Computed values

## interstitial H near the interface of amorphous Al2O3 on amorphous InGa3Zn2O8, 3.0 Å into the amorphous InGa3Zn2O8 from interface 2, bonded to 1 O at charge +1, bonded to 1 Ga + 1 In at charge -1
r²SCAN results
remark: one site in one model; one charge is only metastable; its depth differs with its charge; the same calculation in HSE06 missed its lab check
ε(+1/0) − E_VBM, a-InGa3Zn2O8: 5.42 eV

## interstitial H near the interface of amorphous HfO2 on amorphous InGa3Zn2O8, 3.3 Å into the amorphous InGa3Zn2O8 from interface 2, bonded to 1 O at charge +1, bonded to 1 O at charge -1
r²SCAN results
remark: one site in one model; one charge is only metastable; includes a wider rearrangement of the stack; the H stays a proton, with its electrons on the stack's own atoms; not converged with the cell's size; its depth differs with its charge; the same calculation in HSE06 missed its lab check
ε(+1/-1) − E_VBM, a-InGa3Zn2O8: 2.73 eV